Calculated properties

| formula | symmetry | case | method | remark | result |
|---|---|---|---|---|---|
| V_O near the a-HfO2/a-InGa3Zn2O8 interface | - | a-InGa3Zn2O8 side of interface 1, d = 0.7 Å | HSE06 | one site in one model; one charge is only metastable; the glass itself may hold the carrier; a nearby site is lower; a lower state of another sort isn't counted; includes a wider rearrangement of the stack; a lower structure may be missing; this method missed its lab check | transition level above valence band of amorphous InGa3Zn2O8 (+2/+1) 3.78 eV |
| gaseous HfI(NMe2)3 | - | name: tris(dimethylamido)iodohafnium | ωB97X-D3(BJ) | - | Hf-I distance 2.743 Å; Hf-N distance (center to ligand) 2.016 Å; I-Hf-N angle 110 degrees; N-Hf-N angle 109 degrees |
| amorphous In-Ga-Zn oxide (In:Ga:Zn = 1:3:6) | - | Zn atom (neighbours O at 1.88, 1.94 and 2.04 Å; nearest metal Ga at 3.00 Å; 1.89 Å from the defect) with the most spin in its sphere at an O vacancy (charge +1; the missing O was bonded to 4 Zn; nearest metals Zn at 1.9 Å, Zn at 2.0 Å, Zn at 2.3 Å, Zn at 2.5 Å and Zn at 2.6 Å) | LAK on r2SCAN geometries | a learned potential made the glass; it may ionize in a larger cell; this form is never the stable one in HSE06 | net s spin on the atom (in its PAW sphere) 0.038 electrons; net p spin on the atom (in its PAW sphere) 0.038 electrons; net d spin on the atom (in its PAW sphere) 0.014 electrons |
| single hydrogen atom at an oxygen vacancy site in amorphous In-Ga-Zn oxide, cation ratio In:Ga:Zn = 4:1:1 | - | averaged over sites | HSE06 (relaxed in HSE06) + transition-state theory with r2SCAN prefactors | a learned potential made the glass; not checked against measurements; in r2SCAN it would probably ionise first at some sites | log10 of the lowest-barrier hop's rate per second (charge +1, H moves among the metals, at 100 °C) -7.9; log10 of the lowest-barrier hop's rate per second (charge +1, H moves among the metals, at 250 °C) -1.8; log10 of the lowest-barrier hop's rate per second (charge +1, H moves among the metals, at 400 °C) 1.6 |
| silicon carbide | P63mc | interstitial Na at the single Shockley stacking fault (4,2) on (0001), 6H stacking, Zhdanov indices ordered towards the Si face, total charge +1 e | PBEsol on r2SCAN geometries | not checked against measurements | segregation energy (on the lowest site in or beside the fault, negative if bound, from the side of the polar fault on which the guest's energy is lower) 0.043 eV |
| Pca2₁ HfO2 with 3.12% Be on cation sites, compensated by vacancies on 1.56% of O sites | - | (001) thin film under -2% biaxial strain, one quasirandom Hf31BeO63 supercell | r2SCAN | not checked against measurements | lattice constant a 5.143 Å; lattice constant b 4.944 Å; lattice constant c 5.115 Å |
| phosphosilicate glass (PSG) with P:Si = 1:8 (Si32P4O74 model) | - | reaction Si-O + HF → Si-F + H-O of one molecule with one Si-O bond, attack on the Si of an SiO4 unit at one 1.6 Å bond chosen for a low saddle point, leaving O shared by 2 Si with a bridging angle of 147° | PBE0-D3(BJ) on r2SCAN+rVV10 geometries | the same calculation in r2SCAN+rVV10 missed its lab check on reaction energies; the glass is a bond-switching model; the molecule splits at another bond first | reaction energy (from the free gas and the empty glass, negative if favourable) 0.08 eV |
| gas-phase dissociative electron attachment e⁻ + AsHEt → AsH + C2H5⁻ | - | - | B2GP-PLYP-D3(BJ)//ωB97X-D3(BJ) | not checked against measurements | thermochemical threshold energy at 0 K 2.68 eV |
| HCN/Co(0001) | - | - | RPBE//rev-vdW-DF2 | the same calculation in rev-vdW-DF2 missed its lab check | adsorption energy (negative if bound) -1.01 eV; formation energy (against CH4(g), NH3(g) and H2(g)) 2.19 eV |
| pseudomorphic In0.5Al0.5As on In0.5Ga0.5As(001) | - | In atom (bonded to 4 As at 2.62 Å; 0.7 Å into the In0.5Al0.5As from the interface) in a stack | PBEsol ΔSCF on HSE06 geometries | atoms' shifts narrowly missed their lab check; one small model of the interface; the alloy is an ordered stand-in; includes this model's interface dipole | core-level In 3d binding-energy shift (relative to the mean line inside the In0.5Ga0.5As) 0.05 eV; initial-state part of the In 3d shift (relative to the mean line inside the In0.5Ga0.5As) 0.03 eV; final-state (screening) part of the In 3d shift (relative to the mean line inside the In0.5Ga0.5As) 0.02 eV |
| SiFCH3* → CH3* + SiF* on Si-terminated TaSi2(10-12) | - | - | RPBE//rev-vdW-DF2 | the barrier may be too low, as DFT didn't follow the whole path | activation barrier from the adsorbed reactant 1.16 eV |
| hfac* + HCOOH* → Hhfac* + HCOO* on Ru(0001) | - | Hhfac: hexafluoroacetylacetone (enol), hfac: hexafluoroacetylacetonate | harmonic transition-state theory on RPBE//rev-vdW-DF2 | a lower minimum lies just before the saddle | log10 of the forward rate constant in s⁻¹ (200 °C, per site at unit coverages) 10.2; log10 of the forward rate constant in s⁻¹ (300 °C, per site at unit coverages) 10.6; log10 of the forward rate constant in s⁻¹ (400 °C, per site at unit coverages) 10.8 |
| the aqueous cleavage of the Si-Cl bond of SiH3-Cl by HF2⁻ | - | 3 further explicit waters, etchant at 1 mol/L, associative path | LC-ωPBE-D3(BJ)/SMD//B3LYP-D4 | this method missed its lab check; rough, as its top isn't a saddle | Gibbs energy barrier at 25 °C (largest rise from the reactants or any minimum reached first) 25.4 kJ/mol; log10 of the Eyring rate per bond in s⁻¹ (25 °C, 1 mol/L of etchant) 8.3 |
| AlCl3 adsorbed on Si0.5Ge0.5(100)-(2×1), with one Cl on each dimer atom | - | coverage 0.82 per nm², intact | rev-vdW-DF2//r2SCAN+rVV10 | not checked against measurements; one random arrangement of the alloy | adsorption energy (against half a free Al2Cl6 molecule) 0.08 eV |
| a-SiO2 slab with 4.1 surface OH per nm² | - | reaction O-H* + Si(OH)(OtBu)3 → O-Si(OH)(OtBu)2* + tBuOH (Si(OH)(OtBu)3 = tris(tert-butoxy)(hydroxy)silane), 1.45 nm² surface unit cell | HSE06-D3(BJ)//r2SCAN+rVV10 | not checked against measurements; one patch of a glass that a learned potential made; the slab has a lower form | reaction energy (from the separated reactants to the adsorbed products) -1.67 eV; reaction energy (from the separated reactants to the separated products) -1.21 eV; desorption energy of the gaseous product 0.46 eV |
| C11b-MoSi2(110)/B1-TiN(111) (7 atomic planes, N-terminated)/C11b-MoSi2(110) stack | - | bottom-to-top order, 3:7:3 commensurate interface supercell (surface cells per layer), max. strain 0.8%, layer-to-layer twist of close-packed rows 19°, then 19° | PBEsol + Landauer transport | the same calculation in r2SCAN missed its lab check on sharp joins of pure metals; an idealized interface; sensitive to the cell, as the crystal has few channels | specific resistance 11.4 fΩ m²; mean electron reflection probability 58.1 %; Landauer conductance per area 0.05108 ×10¹⁵ S/m² |
| layered hexagonal (held flat) Al0.67Sc0.33N with Y on 8.33% of the cation sites | - | clamped to the wurtzite phase's (0001) plane at 0% biaxial strain, one quasi-random Al28Sc16Y4N48 cell | r2SCAN+rVV10 | - | mean Bader charge of Al 2.51 e; mean Bader charge of Sc 1.85 e; mean Bader charge of Y 1.92 e; mean Bader charge of N -2.24 e |
| bare TiN(100) | - | reaction Ru(EtCp)(dmpd) → Ru(dmpd)* + EtCp* (Ru(EtCp)(dmpd) = (2,4-dimethylpentadienyl)(ethylcyclopentadienyl)ruthenium) at a full inhibitor layer of 3-hexyne (bound by hexyne → C6H9* + ½ H2; 2.8 per nm²), 1.78 nm² cell, gas at 10 Pa | transition-state theory on r2SCAN+rVV10 | not checked against measurements; a surface atom is drawn up, over an unknown barrier; from a constrained structure, not a true saddle; with estimated vibrations | Arrhenius activation energy of the reaction from the adsorbed state (250 °C) 4.95 eV; log10 of the prefactor of the reaction from the adsorbed state in s⁻¹ (250 °C) 13.9; log10 of the rate constant of the reaction from the adsorbed state in s⁻¹ (250 °C) -33.8; log10 of the reaction probability per collision (250 °C) -45.6 |
| aqueous [VO(H2O2)(O2)2]⁻ | - | roughly pentagonal pyramidal, singlet, ligand bound by 4 O and 1 OH, protonated at O and coordinated O; ligand, in any protonation state: peroxide | ωB97M-V/SMD//B3LYP-D4 with 12 explicit outer waters | - | total intrinsic atomic orbital charge on the outer waters -0.04 e |
| low-density amorphous InGaZnO4 (5.24 g/cm³) | - | H atom (neighbours Zn at 1.60 Å (which has 3 O); nearest O at 2.71 and 2.73 Å) at interstitial H (charge -1; as H on metal; nearest metals Zn at 1.6 Å, Zn at 2.6 Å, Ga at 2.7 Å, Zn at 3.1 Å and In at 3.1 Å) | LAK on r2SCAN geometries | such values missed their lab check, which had only other elements; a learned potential made the glass; usually not the lowest form at this charge | quadrupole coupling C_Q of ²H 0.058 MHz; field-gradient asymmetry η 0.04 |
| electron-impact dissociative attachment of ZnHCl gas forming ZnH and Cl⁻ | - | - | B2GP-PLYP-D3(BJ)//ωB97X-D3(BJ) | not checked against measurements | thermochemical threshold energy at 0 K 1.06 eV |
| adsorbate-free m-HfO2(-111) | - | etch step Br2(g) → Br (on 1 Hf and 1 O) + Br (on 2 Hf) (Br2 breaking its Br-Br bond), surface unit cell of 1.31 nm² | HSE06-D3(BJ)//r2SCAN+rVV10 | not checked against measurements | adsorption energy before reaction (negative if bound) -0.88 eV; reaction energy (from the separated reactants to the product) -1.18 eV |
| a 3-atom Ru cluster on bare Si(100), with buckled dimers (p(2×2)) | - | lowest form found, including any reaction with the surface | r2SCAN+rVV10 | an atom lies within the surface; it reacts with the surface, and a lower structure may well be missing | shortest Ru-Ru distance within the cluster 2.93 Å; shortest distance to a surface Si atom 2.30 Å; net Hirshfeld spin moment on the cluster 0.0 μB; adhesion energy against the free cluster frozen in this shape (positive if bound) 16.45 eV |
| Ir(CH2CHCH2)2(CH2CCH2)* → Ir(CH2CHCH2)2* + CH2CCH2* on Ir(211) | - | - | harmonic transition-state theory on r2SCAN+rVV10//rev-vdW-DF2 | the same calculation in rev-vdW-DF2 missed its lab check on barriers | log10 of the forward rate constant in s⁻¹ (200 °C) 12.3; log10 of the forward rate constant in s⁻¹ (300 °C) 12.4; log10 of the forward rate constant in s⁻¹ (400 °C) 12.5; log10 of the backward rate constant in s⁻¹ (300 °C, per site at unit coverages) 7.5 |
| CH3NH* ⟶ CH3N* + H* at the Si-terminated (011) facet of RhSi (MnP structure type, lattice constants b < a < c) | - | - | harmonic transition-state theory on rev-vdW-DF2 | this method missed its lab check on barriers | log10 of the forward rate constant in s⁻¹ (200 °C) -3.3; log10 of the forward rate constant in s⁻¹ (300 °C) -0.6; log10 of the forward rate constant in s⁻¹ (400 °C) 1.4; log10 of the backward rate constant in s⁻¹ (300 °C, per site at unit coverages) 9.0 |
| bare RuAl(110) | - | surface Ru atom (bonded to 6 Al and 4 Ru, and to Cl of the adsorbate; 0.1 Å above the adsorbate-free surface's top heavy atom; one of 2 alike) beside adsorbed atomic Cl, coverage 1.00 per nm² | r2SCAN ΔSCF on r2SCAN+rVV10 geometries | its lab check passed, but had no case like this; its calibration, in a metal, may not carry over | core-level Ru 3d5/2 binding energy (from the Fermi level, calibrated to one measured line) 278.66 eV |
| amorphous indium gallium zinc oxide with an atomic ratio of In:Ga:Zn = 3:1:2 | - | O atom (bonded to 3 In, 1 Ga and 1 Zn; to 2 In, 1 Ga and 1 Zn without the defect; 2.77 Å from the defect) at an O vacancy holding one H (charge -1; as H on metal; the missing O was bonded to 3 In; nearest metals In at 1.5 Å, In at 2.2 Å, Ga at 2.5 Å, In at 2.7 Å and In at 3.5 Å) | r2SCAN | such values missed their lab check; a learned potential made the glass; it may ionize in a larger cell; metals trap two of the electrons, and in HSE06 such forms are almost never as stable as charge +1; includes a lasting rearrangement of the glass | quadrupole coupling C_Q of ¹⁷O -3.15 MHz; field-gradient asymmetry η 0.60 |
| a-Si3N4 with an areal density of 4.3 per nm² for NH2 and 4.3 per nm² for NH | - | reaction N-H* + Ru(EtCp)(dmpd) → N-Ru(EtCp)* + Hdmpd (Ru(EtCp)(dmpd) = (2,4-dimethylpentadienyl)(ethylcyclopentadienyl)ruthenium) at a full inhibitor layer of acetylacetone (enol) (bound by Hacac + NH2* → C5H7O2* + NH3; 3.4 per nm²), less one molecule per cell,, 1.16 nm² surface unit cell | r2SCAN+rVV10 | not checked against measurements; its edge-sharing tetrahedra may be unusually reactive; one patch of a glass that a learned potential made; the separated products may be too high; the slab has a lower form | reaction energy (from the separated reactants to the separated products) 1.80 eV |
| gaseous IrMeCl⁻ | - | singlet, rearranged, anion of: chloro(methyl)iridium | B2GP-PLYP-D3(BJ)//ωB97X-D3(BJ) | a ground state's spin is unsure | electronic energy of the triplet relative to the singlet 0.41 eV |
| wurtzite CoO(0001) with 5.7 bridging OH per nm² (a model of cobalt's native oxide) | - | reaction C5H7O2* + H2O → Hacac + OH* at a full inhibitor layer of acetylacetone (enol) (bound by Hacac + OH* → C5H7O2* + H2O; 2.8 per nm²), 1.40 nm² cell | r2SCAN+rVV10 | the saddle may be that of another motion | zero-point correction to the transition-state energy (relative to the separated reactants) 0.09 eV |
| dipolar dissociation (DD) channel e⁻ + CHI3 → H⁻ + [CI3]⁺ + e⁻ (gas phase) | - | - | r2SCAN-D4//ωB97X-D3(BJ) | not checked against measurements | thermochemical threshold energy at 0 K 10.38 eV |
| amorphous In-Zn-O with In:Zn = 1:5 | - | In atom (bonded to 5 O; 3.13 Å from the defect) at interstitial H (charge +1; as a hydroxyl; nearest metals Zn at 2.4 Å, Zn at 2.4 Å, Zn at 2.6 Å, Zn at 2.7 Å and Zn at 2.7 Å) | r2SCAN | such values missed their lab check, which had only other elements; a learned potential made the glass | quadrupole coupling C_Q of ¹¹⁵In 170 MHz; field-gradient asymmetry η 0.28 |